First-principles data

SevenNet-l3i5 (machine-learned potential) gives NiTi2 [Fm-3m] (on the lattice of NiCu2) a minimum optical phonon frequency ω_min at the Γ point (imaginary modes negative) of 285.9 cm⁻¹. DFT-PBE gives rhombohedral Ge₅Si₉ [R3m, No. 160] ([0001] axis strained uniaxially by +1.5%) a harmonic mean of the directional hole effective masses of 0.149 m₀, an E(ε) − E(0) of 2.328 meV/atom and a tension-positive uniaxial stress of 2.373 GPa. CHGNet 0.3.0 (machine-learned potential) gives Li2PbMgP2O8 [P-3] (-0.8% uniaxial strain along [11-20]) an E(ε) − E(0) of 0.213 meV/atom and a tension-positive uniaxial stress of -0.719 GPa. DFT-r2SCAN gives trigonal chromium tungsten vanadium nitride (Cr₂WVN₄) [P3m1, No. 156] an electronic DOS in a window of about ±0.4 eV centered on the Fermi energy of 0.547 states/eV per atom. DFT-PBEsol gives tetragonal Al₄PSbAs₂ [I4̄, No. 82] (under biaxial strain of +2.4% in the (001) plane, other dimensions fixed) (remark: without LO-TO splitting) a highest Γ-point phonon frequency of 363 cm⁻¹. DFT (LDA) predicts that tetragonal magnesium zinc oxide (Mg₃ZnO₄) [P4/mmm, No. 123] ([001] axis strained uniaxially by -3%) has an E(ε) − E(0) of 7.901 meV/atom and a tension-positive uniaxial stress of -9.308 GPa. MACE-MPA-0 (machine-learned potential) predicts that SrCaHf2O6 [I-42m] has a cell volume per atom of 14 A^3/atom. DFT-PBE gives monoclinic TaSbO₅ [C2/m, No. 12] a me* of 0.43 m₀. DFT-PBEsol gives monoclinic cadmium zinc tungsten oxide (CdZnW₂O₈) [P2, No. 3] ((010) biaxial strain, ε = +3%) an E(ε) − E(0) of 13.68 meV/atom and an average of the two in-plane principal stresses (tension taken as positive) of 6.247 GPa. DFT-r2SCAN gives ilmenite-type CoMnO₃ a maximum local spin moment of 2.982 μB. PET-OMAD-S (machine-learned potential) gives a free-standing 2D crystal of germanium(II) sulfide a minimum optical phonon frequency ω_min at the Γ point (imaginary modes negative) of 85.68 cm⁻¹. DFT-PBEsol gives tetragonal InBa₂SbO₆ [P4/mmm, No. 123] a G_VRH of 79.00 GPa, a VRH-averaged elastic modulus E of 198.0 GPa, an elastic tensor component C11 of 268.7 GPa, an elastic tensor component C12 of 82.67 GPa, an elastic tensor component C13 of 71.64 GPa and an elastic tensor component C33 of 222.0 GPa. rev-vdW-DF2 predicts that VMoSe3Te [P3m1] (on the lattice of WMoSe3Te) has a mean NN distance of 2.548 Å and an average distance from the V site to its 6 nearest neighbors of 2.581 Å. DFT-r2SCAN gives monoclinic Zn₄Cd₂S₃Te₃ [Cm, No. 8] a smallest first-neighbour distance of tellurium of 2.595 Å and a maximum first-shell Te–neighbour separation r_max of 2.804 Å. PET-OMat-S (machine-learned potential) predicts that monoclinic NiPt₃Ge₂Si₂ [Pm, No. 6] ((100) biaxial strain, ε = +3%) has a cell volume per atom of 16 A^3/atom. vdW-DF-C09 gives HfW3N4 [Cmmm] an electronic DOS in a window of about ±0.2 eV centered on the Fermi energy of 0.459 states/eV per atom.